Simulation summary

| formula | symmetry | system | method | result |
|---|---|---|---|---|
| CoNi$_2$PtSi$_4$ | P2$_1$/m, No. 11 | - | PBEsol | formation energy from the elements -0.62 eV/atom |
| CoNi$_2$Si$_6$ | I4/mmm, No. 139 | (100) face, 5.7 Å thick film | r2SCAN | work function 5.09 eV |
| CSi$_3$ | R3m, No. 160 | (11$\bar{2}$0) face, 3.4 Å thick film | PBEsol | computed E$_g$^dir 0.893 eV |
| ClIn | Cmcm, No. 63 | (001) face, 20.3 Å thick film | HSE06@PBE | computed energy gap 2.08 eV |